{"compound": "BaCaSe2", "space_group": "P63/mmc", "method": "N12", "static permittivity": 12.8}
{"compound": "monoclinic Ca₂VAsO₇", "space_group": "Cm, No. 8", "system": "under uniaxial strain of -0.5% in the [100] direction", "method": "r²SCAN", "static permittivity": 8.3}